Calculated properties

an unsupported 8-cation-layer (101) slab cleaved from ferroelectric o-HfO$_{2}$ (Pca21) (polar c axis, 1 O adsorbed as peroxide per 36 Å² cell on each surface) was studied in r2SCAN+rVV10 (remark: not checked against measurements; it may have no barrier to the lower form; only metastable), where its effective coordination number in cation layer 7 (counted from the polarization's positive face) equals 6.1 and its effective coordination number in cation layer 8 (counted from the polarization's positive face) equals 5.7.
an unsupported 8-cation-layer (101) slab cleaved from ferroelectric o-ZrO$_{2}$ (Pca21) (P$_{s}$ along c, 1 × (F⁻ adsorbed on the + face, F replacing O on the − face) per cell of area 37 Å²) was studied in r2SCAN+rVV10 (remark: not checked against measurements), where its effective coordination number in cation layer 7 (counted from the polarization's positive face) equals 6.5 and its effective coordination number in cation layer 8 (counted from the polarization's positive face) equals 5.1.
a vacuum-separated Hf$_{0.5}$Zr$_{0.5}$O$_{2}$ (011) slab containing 7 cation layers and constructed from the monoclinic structure (space group P21/c) (Hf/Zr/Hf/Zr plane sequence, bare faces) was studied in r2SCAN+rVV10 (remark: not checked against measurements), where its effective coordination number in cation layer 7 (counted from the face with the higher vacuum level) equals 5.2.